First-principles data

formula	space group	system	functional	remark	result
MgAgZnSi	No. 216	-	DFT (PBEsol)	-	D_calc 5.701 g/cm3; average distance from each atom to its closest neighbor 2.774 Å; lattice parameter along the a axis 6.406 Å; average of the 8 shortest interatomic distances from the Si site 2.774 Å
TiMoN2	No. 164	P = 15 GPa	DFT (PBEsol)	-	minimum optical phonon frequency ω_min at the Γ point (imaginary modes negative) 251.2 cm^-1
TaMo2	No. 139	-	DFT (PBE)	-	formation energy -0.18 eV/atom
NbSe2	-	sheet, +1% biaxial strain in its plane	DFT-LDA	without LO-TO splitting	highest phonon wavenumber at q = 0 (without LO–TO splitting) 291 cm^-1
GeInGaSe4	I-4m2	-	DFT (PBE)	-	total density of states (TDOS) at E_F 0.339 states/eV per atom
Ruddlesden–Popper KLaTiO4	-	-	DFT (PBEsol)	-	electron band mass 0.80 m₀
SnGeSi2O8	No. 1	(001)-plane biaxial strain: +2.4%	PET-OMAD-S (machine-learned potential)	-	strain-induced change in total energy 1.738 meV atom⁻¹; mean biaxial stress (tension positive) 0.735 GPa
rutile (titanium dioxide)	-	under biaxial strain of +1.5% in the (001) plane, other dimensions fixed	GFN1-xTB (tight binding)	-	strain-induced change in total energy 3.642 meV atom⁻¹; mean biaxial stress (tension positive) 4.010 GPa
KMgSb	P4/nmm	-	DFT-LDA	doubtful; without LO-TO splitting	highest phonon wavenumber at q = 0 (without LO–TO splitting) 302 cm^-1
tantalum pentoxide	No. 65	[010] axis strained uniaxially by +1%	DFT (PBE)	-	minimum optical phonon frequency ω_min at the Γ point (imaginary modes negative) -28.87 cm^-1
Eu6Ag8Cu15	No. 225	-	PBE+U	-	lattice parameter along the a axis 12.90 Å
Ga3AlAs4	No. 38	-	GFN1-xTB (tight binding)	-	minimum optical phonon frequency ω_min at the Γ point (imaginary modes negative) 42.77 cm^-1
CdZnTe2	No. 186	-	DFT (PBE)	-	formation energy -0.44 eV/atom
EuAl4	No. 139	-	DFT (PBEsol)	-	average DOS within approximately ±0.2 eV of the Fermi level 0.396 states/eV per atom; largest single-site spin moment (m_max) 6.745 Bohr magnetons
SnSi3	Fmm2	-1.5% biaxial strain in the (010) plane	GFN1-xTB (tight binding)	-	minimum optical phonon frequency ω_min at the Γ point (imaginary modes negative) 68.47 cm^-1
Ni3Pd	Fm-3m	at 2.5 GPa	DFT (PBEsol)	-	volume per atom 11.5 Å^3/atom
PdFeCoNi	Pmmm	-	SevenNet-0 (machine-learned potential)	-	volume per atom 12.3 Å^3/atom
MgCuPI	P4/mmm	on the lattice of MgCuPBr	PBEsol+SOC	-	average DOS within approximately ±0.2 eV of the Fermi level 0.533 states/eV per atom
MoWS4	-	free-standing 2D crystal, both in-plane lattice constants changed by +3%	PET-MAD-S 1.6+D3(BJ) (machine-learned potential)	-	minimum optical phonon frequency ω_min at the Γ point (imaginary modes negative) 130.9 cm^-1
NbOsO4	No. 65	-	r2SCAN meta-GGA	-	average DOS within approximately ±0.2 eV of the Fermi level 0.502 states/eV per atom
Y4AsO4Cl	No. 12	-	SevenNet-l3i5 (machine-learned potential)	-	volume per atom 18.2 Å^3/atom
W2CoCu	No. 123	-	DFT (PBEsol)	-	D_calc 15.43 g/cm3; average distance from each atom to its closest neighbor 2.598 Å; lattice parameter along the a axis 4.487 Å; c 2.620 Å; average of the 8 shortest interatomic distances from the W site 2.598 Å
YScAlN3	Imm2	-2% biaxial strain in the (010) plane	PET-OMat-S (machine-learned potential)	-	strain-induced change in total energy 12.26 meV atom⁻¹; mean biaxial stress (tension positive) -8.841 GPa
Ti5C2N3	No. 166	-	DFT-LDA	-	volume per atom 9.3 Å^3/atom
aluminum monoselenide	-	free-standing 2D crystal	r2SCAN meta-GGA	-	hole effective mass (harmonic mean over directions) 2.696 m₀
β-MoB	Cmcm	-	LDA (VWN)	-	average DOS within approximately ±0.2 eV of the Fermi level 0.459 states/eV per atom; mean Fermi velocity ⟨v_F⟩ 5.771 10⁵ m/s
TaVO5	No. 11	[100], [010] shear strain component = +2.4%	PBE+D3(BJ)	-	distance from oxygen to the closest atom in its first coordination shell 1.583 Å
CsBa2AsBr2	No. 187	(0001)-plane biaxial strain: +0.75%	DFT (PBE)	-	minimum optical phonon frequency ω_min at the Γ point (imaginary modes negative) 27.45 cm^-1
TiSSe	C2/m	-	r2SCAN meta-GGA	doubtful: it includes the strain energy of another functional's geometry	formation energy -1.39 eV/atom
Li3Ag2MnF8	No. 8	-	PBE+U	-	volume per atom 13.3 Å^3/atom
Cu2InAlO4	No. 12	-	DFT-LDA	-	volume per atom 11.5 Å^3/atom
Sn2Ge2SSe3	Pm	-	r2SCAN meta-GGA	-	calculated E_g 0.73 eV